Simulation summary

Compound; Symmetry; System; Functional; Remark; Result
CH3CHCH2 on Co/Si-terminated CoSi(100); -; -; RPBE//rev-vdW-DF2; the same calculation in rev-vdW-DF2 missed its lab check; "surface binding energy of the adsorbate, E_b (negative if bound) -0.49 eV; E_f (vs. CH4(g), H2(g)) 2.55 eV"
melt-quenched amorphous InGaZnO4 (quench rate 3 K/ps); -; "O atom (bonded to 2 In and 2 Zn; 3.31 Å from the defect) at interstitial H (charge -1; as H on metal; nearest metals Ga at 1.6 Å, In at 2.1 Å, Zn at 2.6 Å, Zn at 3.2 Å and Zn at 3.3 Å)"; HSE06 on r2SCAN geometries; "such values missed their lab check; a learned potential made the glass; usually not the lowest form at this charge; includes a lasting rearrangement of the glass"; ¹⁷O quadrupolar coupling constant C_Q 3.23 MHz
gas-phase OH⁺ formation via e⁻ + AlCl(OH) → AlCl + OH⁺ + 2e⁻; -; -; ωB97M-V//ωB97X-D3(BJ); not checked against measurements; thermochemical threshold E_th(0 K) 16.18 eV
t-phase HfO2 (space group P42/nmc) with 6.25 cation% La and 3.12 cation% Mo; -; zero stress, one Hf29La2MoO64 special quasirandom structure (SQS); r2SCAN+rVV10; the tetragonal cell is distorted, and is tetragonal only on average; "mean Bader charge on La atoms 2.15 e; mean Bader charge on Hf atoms 2.74 e; mean Bader charge on Mo atoms 2.84 e; mean Bader charge on O atoms -1.35 e"
diamond cubic Si; Fd-3m; Bi on Si's site next to interstitial C, charge +1, atom: Bi with 4 Si at 2.64 to 2.76 Å, part of the defect; HSE06 ΔSCF on r2SCAN geometries; "such values missed their lab check, which had only other elements; one k-point can split like atoms by about 0.3 eV; the frozen core may make Bi's shifts too large"; Bi 4f core-level shift with respect to Bi_Si in the +1 charge state -0.06 eV
bare W(110) surface; -; ordered monolayer of the amine C12H27N (R-NH2 → RNH2*, R = dodecyl), surface density 4.72 molecules per nm², 1 in each cell; rev-vdW-DF2; this kind of calculation missed its lab check; molecular layer thickness, taken as the vertical distance from the uncoated surface's top atom to the layer's top atom, H not counted 15.5 angstrom
single gas-phase pair of neutral Fe and Tc atoms; -; pair energy minus the sum of the isolated-atom energies, lowest state found; scalar-relativistic MP2; "not checked against measurements; far from CCSD(T), as second order isn't enough"; "interaction energy ΔE_int at 1.2 Å 27.33 eV; interaction energy ΔE_int at 1.3 Å 10.98 eV; interaction energy ΔE_int at 1.4 Å 1.371 eV; interaction energy ΔE_int at 1.6 Å -5.853 eV"
HfO2(-111) (monoclinic, hydroxylated, terminal OH 2.3/nm², bridging OH 2.3/nm²); -; band of the O-H stretch of OH bonded to two Hf (one mode per cell) at the reacting site after the step O-H* + SiMe3(NMe2) → O-SiMe3* + HNMe2, supercell cross-section 1.3 nm²; PBEsol; "not checked against measurements; the product may have lower forms; rough, from few k-points"; per-cell infrared absorption intensity summed over x and y in the surface plane 21 km/mol
reaction Al(C2H5)(dmap)* → Al(dmap)* + C2H5* on Al-terminated θ-CuAl2(001); -; dmap: 1-dimethylamino-2-propoxide; rev-vdW-DF2; this method puts whole depositions too far uphill; reaction energy with each species adsorbed separately 0.23 eV
gas-phase reaction GeH3(OMe) → GeH2(OMe) + H; -; -; PBE0-D3(BJ); -; "bond-breaking enthalpy at 298 K 332.5 kJ mol⁻¹; ΔS_rxn at 298 K and 1 bar 123 J/(mol K)"
Si4O5N2/Si(001) interface with a nearby oxygen vacancy; -; 3.4 Å from interface 2 in a-Si4O5N2, coordinated by 2 Si; r2SCAN; "one site in one model; the same calculation in HSE06 missed its lab check"; spacing of the (q/q−1) and (q+1/q) charge transition levels, U_eff = ε(q/q−1) − ε(q+1/q), at q = +1 -1.13 eV
gaseous Li(dmae); -; name: (2-dimethylaminoethoxo)lithium; CCSD(T)//ωB97X-D3(BJ); not checked against measurements; "IE_v 7.77 eV; adiabatic IE 7.40 eV"